- HfNbB4 (P6/mmm): DFT (LDA) E_form -0.95 eV per atom
- rhombohedral BiFeO3 (R3c), +2% uniaxial strain along [0001]: HSE03 (remark: not the ground state) magnetization M 1.00 μB/atom; vs experiment: BiFeO3 (perovskite): saturation moment per atom = 0.01 μB (in a saturating field, 5 K, weak ferromagnetism of canted antiferromagnet, epitaxial film, SQUID magnetometry)